According to rev-vdW-DF2, adsorbed CH<sub>3</sub>O on Rh(211) with preadsorbed CO at 9.4 per nm² (1.07 nm² cell) has a net adsorbate charge (Bader partitioning of the electron density) of -0.28 e, a Δφ on adsorption of -0.33 eV and a highest adsorbate normal-mode frequency (harmonic approximation) of 3039 cm^-1.